Calculated properties

r²SCAN+rVV10 predicts that a Ru atom (in a molecule with no bond to the surface; bonded to 10 C) of intact adsorbed Ru(EtCp)2 on H_fcc/Ru(0001) at θ_H = 1 (adsorption density 0.99 nm⁻²) has a shortest bond length Ru-C of 2.18 Å, a longest bond length Ru-C of 2.19 Å and a height above the adsorbate-free surface's top heavy atom of 5.1 Å.